When trigonal PuScSrO6 (#163) is calculated with r²SCAN shifted to the HSE06 gap, the refractive index perpendicular to the c axis at 589 nm is 2.26 and the c-axis refractive index at 589 nm is 2.05.